compound; space group; theory; formation energy per atom [eV per atom]
BaYAgTe3; Cmcm, orthorhombic; PET-OMAD-S (machine-learned potential); -1.3
Ti4AuZnC2; P-6m2, hexagonal; r²SCAN; -0.7